Computed values

- Σ5 (310)[001] symmetric tilt grain boundary of Cu3Au-type Al3Sc with substitutional Cl on Al sites, 0.95 solute atoms/nm²: DFT-PBEsol (remark: not checked against measurements) segregation energy relative to the equivalent site in bulk Al3Sc (negative if bound), most stable site -1.90 eV